Computed values

formula & case & theory & remark & result \\
\hline
amorphous HfAl2O5 & reaction Al-O + NH3 → Al-NH2 + H-O of one molecule with one Al-O bond, at one 1.79 Å bond picked as typical, with the attacked Al bonded to 4 O, and the leaving O to 1 Al and 2 Hf at angles of 120° and 128° to the bond & r²SCAN+rVV10 & this method missed its lab check on reaction energies; a learned potential made the glass; other bonds change too; the search is unsure in glasses with a metal; the attacked bond doesn't fully break & Gibbs free energy of reaction at 25 °C with each gas at 1 bar 2.11 eV; Gibbs free energy of reaction at 400 °C with each gas at 1 bar 2.78 eV; Gibbs free energy of reaction at 900 °C with each gas at 1 bar 3.64 eV \\
amorphous SiCN:H with a hydrogen content of 39 at.% (simulation cell Si36N22C28H54) & reaction Si-CH3 + NH3 → Si-NH2 + CH4 of one molecule with one Si-CH3 bond, single site chosen for a low-energy transition state: bond length 1.86 Å, Si under attack with 2 N and 2 C neighbors, departing C with 3 H and 1 Si neighbors and angles to the bond of 110°, 111° and 112° & r²SCAN+rVV10 & this method missed its lab check on reaction energies; the glass is a bond-switching model & change in Gibbs free energy for reaction plus byproduct release to the gas at 1 bar per gaseous species and 25 °C -0.66 eV; change in Gibbs free energy for reaction plus byproduct release to the gas at 1 bar per gaseous species and 400 °C -0.62 eV; change in Gibbs free energy for reaction plus byproduct release to the gas at 1 bar per gaseous species and 900 °C -0.55 eV \\
La2Si2O7 (amorphous) & reaction La-O + HF → La-F + H-O of one molecule with one La-O bond, reaction at one typical 2.46 Å bond, where the attacked La has 6 O ligands and the departing O binds 1 Si and 2 La at 120° and 132° to that bond & r²SCAN+rVV10 & this method missed its lab check on reaction energies; a learned potential made the glass; other bonds change too; the search is unsure in glasses with a metal; the molecule falls apart with no barrier & Gibbs free energy of reaction at 25 °C with each gas at 1 bar -0.07 eV; Gibbs free energy of reaction at 400 °C with each gas at 1 bar 0.52 eV; Gibbs free energy of reaction at 900 °C with each gas at 1 bar 1.29 eV \\
amorphous ZrSiO4 & reaction Zr-O + H2O → Zr-OH + H-O of one molecule with one Zr-O bond, at one 2.09 Å bond picked for a low transition state, with the attacked Zr bonded to 5 O, and the leaving O to 3 Zr at angles of 98° and 149° to the bond & r²SCAN+rVV10 & this method missed its lab check on reaction energies; a learned potential made the glass; other bonds change too; the search is unsure in glasses with a metal; the attacked bond doesn't fully break & Gibbs free energy of reaction at 25 °C with each gas at 1 bar -0.76 eV; Gibbs free energy of reaction at 400 °C with each gas at 1 bar -0.12 eV; Gibbs free energy of reaction at 900 °C with each gas at 1 bar 0.71 eV \\
hydrogenated amorphous silicon nitride (SiN:H) with 20% H (modelled as Si44N62H26) & reaction Si-H + H2S → Si-SH + H2 of one molecule with one Si-H bond, at one 1.48 Å bond picked as typical, with the attacked Si bonded to 2 H and 2 N, and the leaving H to 1 Si & r²SCAN+rVV10 & this method missed its lab check on reaction energies; the glass is a bond-switching model & change in Gibbs free energy for reaction plus byproduct release to the gas at 1 bar per gaseous species and 25 °C 0.25 eV; change in Gibbs free energy for reaction plus byproduct release to the gas at 1 bar per gaseous species and 400 °C 0.43 eV; change in Gibbs free energy for reaction plus byproduct release to the gas at 1 bar per gaseous species and 900 °C 0.61 eV \\
InGaZnO4 (amorphous) & reaction Ga-O + H2 → Ga-H + H-O of one molecule with one Ga-O bond, for one 1.89 Å Ga–O bond chosen for a low-energy transition state, attacked Ga bonded to 5 O, leaving O bonded to 2 Ga and 1 Zn at 96° and 149° to that bond & r²SCAN+rVV10 & this method missed its lab check on reaction energies; a learned potential made the glass; other bonds change too; the search is unsure in glasses with a metal; reducing the cations instead may be far more favourable; the attacked bond doesn't fully break & Gibbs free energy of reaction at 25 °C with each gas at 1 bar 0.46 eV; Gibbs free energy of reaction at 400 °C with each gas at 1 bar 0.97 eV; Gibbs free energy of reaction at 900 °C with each gas at 1 bar 1.65 eV \\
a-SiBCN containing 8 at.% H (Si28B24N54C8H10 cell) & reaction B-N + HF → B-F + H-N of one molecule with one B-N bond, reaction at one typical bond 1.51 Å long, with 2 N and 1 C around the attacked boron and 1 B and 2 Si around the outgoing nitrogen, whose remaining bonds lie 124° and 140° from the reacting bond & r²SCAN+rVV10 & this method missed its lab check on reaction energies; the glass is a bond-switching model; this glass's gap and easiest reactions may be those of defects; the attacked bond doesn't fully break & Gibbs free energy of reaction at 25 °C with each gas at 1 bar -0.32 eV; Gibbs free energy of reaction at 400 °C with each gas at 1 bar 0.27 eV; Gibbs free energy of reaction at 900 °C with each gas at 1 bar 1.03 eV \\
borophosphosilicate glass with three B and two P to 14 Si (modelled as Si28B6P4O75) & reaction B-O + H2 → B-H + H-O of one molecule with one B-O bond, at one 1.37 Å bond picked as typical, with the attacked B bonded to 3 O, and the leaving O to 1 B and 1 Si at an angle of 138° to the bond & r²SCAN+rVV10 & this method missed its lab check on reaction energies; the glass is a bond-switching model & Gibbs free energy of reaction at 25 °C with each gas at 1 bar 1.46 eV; Gibbs free energy of reaction at 400 °C with each gas at 1 bar 1.91 eV; Gibbs free energy of reaction at 900 °C with each gas at 1 bar 2.52 eV \\
Si4O5N2 (amorphous) & reaction Si-N + HF → Si-F + H-N of one molecule with one Si-N bond, one representative 1.73 Å bond, attacked Si coordinated by 2 O and 2 N, leaving N by 3 Si at 107° and 129° to that bond & r²SCAN+rVV10 & this method missed its lab check on reaction energies; a learned potential made the glass; the attacked bond doesn't fully break & Gibbs free energy of reaction at 25 °C with each gas at 1 bar 0.84 eV; Gibbs free energy of reaction at 400 °C with each gas at 1 bar 1.44 eV; Gibbs free energy of reaction at 900 °C with each gas at 1 bar 2.22 eV \\
Si40C44H60 model of a-SiC:H at 42 at% H & reaction Si-H + NH3 → Si-NH2 + H2 of one molecule with one Si-H bond, at one 1.48 Å bond picked as typical, with the attacked Si bonded to 1 H, 1 C and 2 Si, and the leaving H to 1 Si & r²SCAN+rVV10 & this method missed its lab check on reaction energies; the glass is a bond-switching model & change in Gibbs free energy for reaction plus byproduct release to the gas at 1 bar per gaseous species and 25 °C 0.25 eV; change in Gibbs free energy for reaction plus byproduct release to the gas at 1 bar per gaseous species and 400 °C 0.36 eV; change in Gibbs free energy for reaction plus byproduct release to the gas at 1 bar per gaseous species and 900 °C 0.44 eV \\
amorphous SiCN:H with a hydrogen content of 21 at.% (simulation cell Si46N32C26H28) & reaction Si-N + H2O → Si-OH + H-N of one molecule with one Si-N bond, one typical 1.79 Å Si–N bond, bonded neighbours: 3 N and 1 C for the target Si, 3 Si for the outgoing N, whose back-bonds lie at 116° and 120° to the bond & r²SCAN+rVV10 & this method missed its lab check on reaction energies; the glass is a bond-switching model; this glass's gap and easiest reactions may be those of defects; the attacked bond doesn't fully break & Gibbs free energy of reaction at 25 °C with each gas at 1 bar 1.05 eV; Gibbs free energy of reaction at 400 °C with each gas at 1 bar 1.71 eV; Gibbs free energy of reaction at 900 °C with each gas at 1 bar 2.55 eV \\
SiO2 (amorphous) & reaction Si-O + H2 → Si-H + H-O of one molecule with one Si-O bond, for one representative 1.63 Å Si–O bond, attacked Si coordinated by 4 O, leaving O by 2 Si, Si–O–Si angle 142° & r²SCAN+rVV10 & this method missed its lab check on reaction energies; a learned potential made the glass & Gibbs free energy of reaction at 25 °C with each gas at 1 bar 1.93 eV; Gibbs free energy of reaction at 400 °C with each gas at 1 bar 2.41 eV; Gibbs free energy of reaction at 900 °C with each gas at 1 bar 3.05 eV \\